DFT results

Task: estimate the r2SCAN+rVV10 result for the reaction O-H* + Hf(MeCp)2Me(OMe) → O-Hf(MeCp)2Me* + MeOH (Hf(MeCp)2Me(OMe) = methoxo(methyl)bis(methylcyclopentadienyl)hafnium) at a full inhibitor layer of ethanol (bound by EtOH + OH* → C2H5O* + H2O; 5.9 per nm²) on amorphous HfO2 with 6.7 OH per nm² (1.19 nm² cell) (remark: not checked against measurements; a surface atom is drawn up, over an unknown barrier; one patch of a glass that a learned potential made).
Answer: ΔE_rxn (separated reactants → adsorbed products) 1.42 eV

Task: estimate the optB88-vdW//r2SCAN+rVV10 result for the reaction C2F3O2* + H2 → CF3COOH + H* at a full inhibitor layer of CF3COOH (bound by CF3COOH → C2O2F3* + ½ H2; 5.6 per nm²) on clean TiN (100) facet (1.78 nm² supercell) (remark: r2SCAN+rVV10 missed its lab check on layers' densities and losses; a higher saddle may lie on the way).
Answer: activation barrier from the adsorbed state 1.66 eV and ΔE‡ relative to the separated reactants 1.60 eV

Q: What does r2SCAN+rVV10 give for the reaction O-H* + AlHMe2 → O-AlMe2* + H2 (AlHMe2 = hydridodimethylaluminium) at a full inhibitor layer of (dimethylamino)trimethylsilane (bound by SiMe3(NMe2) + H* → SiC3H9* + C2H7N; 0.7 per nm²) on methylated amorphous SiO₂ with 2.8 Si-CH₃/nm² and 1.4 OH/nm² (model of SiOCH) (1.45 nm² supercell) (remark: not checked against measurements; one patch of a glass that a learned potential made; the slab may have a lower form)?
A: The ΔE‡ relative to the separated reactants is 0.28 eV, the activation barrier from the adsorbed state is 1.17 eV, the increase in TS energy caused by the inhibitor, relative to the uninhibited surface, each at its best site is 1.03 eV, the ΔE_rxn (separated reactants → adsorbed products) is -1.17 eV and the ΔE_rxn (separated reactants → separated products) is -1.07 eV.